Crystal  Symmetry  Functional  E_f [eV/atom]
GaSb4P2As3  I-4m2  AM05  0.20
CoNi3Mn2  P3m1  MACE-MPA-0 (machine-learned potential)  0.01
Cd3ZnSTe3  P3m1  GGA-PBEsol  -0.41
Cd4SSe2Te  Pmm2  DFT-LDA  -0.51